Calculated properties

3R-InSe, interstitial P; hybrid DFT (HSE06); dNN(P–Se) at q = +1: 2.32 Å; dNN(P–In) at q = 0: 2.46 Å; dNN(P–In) at q = -1: 2.44 Å